At the DFT-r2SCAN level, CdAlGaSe₃Te [#1] shows a mean distance from Al to its 4 nearest neighbours of 2.461 Å.

At the DFT-r2SCAN level, Al₂Ga₂Sb₃P [#35] shows a mean distance from Al to its 4 nearest neighbours of 2.594 Å.

According to HSE06+D3, In₂Al₂SSe₃ [#8] has a mean distance from Al to its 4 nearest neighbours of 2.453 Å.

According to DFT-r2SCAN, Ca2AlGaTa2O10 [C2] has a mean distance from Al to its 4 nearest neighbours of 1.760 Å and a mean distance from Ga to its 4 nearest neighbours of 1.827 Å.

According to DFT-r2SCAN, Ca₂Al₃GaTe₈ [#6] has a mean distance from Al to its 4 nearest neighbours of 2.636 Å and a mean distance from Ga to its 4 nearest neighbours of 2.640 Å.

At the rVV10 level, AlSiS₃ [#12] shows a mean distance from Al to its 4 nearest neighbours of 2.455 Å.

According to DFT-HSE06, AlIn₄P₄Sb [#1] has a mean distance from Al to its 4 nearest neighbours of 2.450 Å.

At the DFT-r2SCAN level, GaAl₂BSb₄ [#6] shows a mean distance from Al to its 4 nearest neighbours of 2.658 Å and a mean distance from B to its 4 nearest neighbours of 2.372 Å.

According to DFT-r2SCAN, InAlGaP₃ [#9] has a mean distance from Al to its 4 nearest neighbours of 2.373 Å and a mean distance from Ga to its 4 nearest neighbours of 2.377 Å.

At the DFT-r2SCAN level, AlIn₂GaS₂Se₄ [#1] shows a mean distance from Al to its 4 nearest neighbours of 2.372 Å.

At the DFT-r2SCAN level, Ag₂CdZn₃AlGaS₈ [#1] shows a mean distance from Al to its 4 nearest neighbours of 2.262 Å.

According to DFT-r2SCAN, GaAl₂In₂BAs₆ [#8] has a mean distance from Al to its 4 nearest neighbours of 2.450 Å and a mean distance from In to its 4 nearest neighbours of 2.615 Å.

According to DFT-HSE06, ZnCdAl₄O₈ [#12] has a mean distance from Al to its 4 nearest neighbours of 1.873 Å.

According to r²SCAN+D3(BJ), AlGa3Se8 [P1] has a mean distance from Al to its 4 nearest neighbours of 2.418 Å.

According to DFT-r2SCAN, Al₄SiO₈ [#12] has a mean distance from Al to its 4 nearest neighbours of 1.817 Å.

According to DFT-r2SCAN, ordered Sc₀.₂₅Al₀.₇₅N [#6] has a mean distance from Al to its 4 nearest neighbours of 1.912 Å.

According to DFT-HSE06, Al₂In₂P₃Sb [#25] has a mean distance from Al to its 4 nearest neighbours of 2.467 Å.

According to DFT-HSE06, Al₂Ga₂PAs₂Sb [#1] has a mean distance from Al to its 4 nearest neighbours of 2.489 Å.

At the DFT-r2SCAN level, AlInSSe₂ [#9] shows a mean distance from Al to its 4 nearest neighbours of 2.371 Å.

At the DFT-HSE06 level, ordered In₀.₅Al₀.₅Se [#8] shows a mean distance from Al to its 4 nearest neighbours of 2.400 Å.

According to DFT-HSE06, In2AlGaB2P6 [P1] has a mean distance from Al to its 4 nearest neighbours of 2.350 Å.

At the DFT-r2SCAN level, AlGa₃CO₄ [#9] shows a mean distance from Al to its 4 nearest neighbours of 1.833 Å and a mean distance from Ga to its 4 nearest neighbours of 1.907 Å.

According to DFT-r2SCAN, KAlS₂ [#15] has a mean distance from Al to its 4 nearest neighbours of 2.257 Å.

According to DFT-r2SCAN, In2Al2SbAs3 [Cm] has a mean distance from Al to its 4 nearest neighbours of 2.522 Å.